First-principles data

Task: estimate the DFT (LDA) result for Sc2PAs (R-3m).
Answer: formation energy per atom -1.53 eV atom⁻¹

Q: What does r²SCAN+rVV10 give for AgCu6Ge (P-6m2)?
A: The formation energy per atom is 0.04 eV atom⁻¹.

Task: estimate the DFT-r2SCAN result for Ti3Mn2Fe (P4/mmm) (remark: doubtful).
Answer: formation energy per atom -0.17 eV atom⁻¹

Q: What does HSE06+D3(BJ) give for Zr2S4Br3Cl (P1)?
A: The formation energy per atom is -1.56 eV atom⁻¹.